First-principles data

SrMgH4 [P4/mmm, No. 123] was studied in PBE+rVV10L, where its theoretical band gap Eg equals 0.00 eV.
MnNi2Cu [Cmmm, No. 65] (-0.5% uniaxial strain parallel to [100]) was studied in LDA, where its volume per atom equals 10.5 Å³ per atom.
A sheet of Sn2VSe6 (+3% biaxial strain in its plane) was studied in LDA, where its net magnetic moment μ equals 0.08 μB/atom.
WRu3 [P2/m] (on the lattice of WMo3) was studied in PBEsol, where its nearest-neighbor distance averaged over all atoms equals 2.623 Å and its average nearest-neighbor distance at the 8-coordinate Ru site equals 2.738 Å.
In experiments on AlP (F-43m), the bulk modulus is 95 GPa. Within vdW-DF-C09, 2H-aluminium phosphide is found to have a B0 of 83 GPa.
InGa2SbBi2 [P3m1, No. 156] was studied in PBEsol, where its ΔEf equals 0.01 eV atom⁻¹.
Within MACE-MPA-0 (machine-learned potential), Al2O2Se [I4/mmm, No. 139] is found to have a lowest zone-center optical phonon frequency (negative if imaginary) of -136.6 1/cm.
Within r²SCAN, Pt2CuAl [P4/mmm, No. 123] is found to have an electronic density of states near the Fermi level (within about 0.2 eV) of 0.184 states/eV per atom and a Fermi-surface average of vF of 6.475 10⁵ m/s.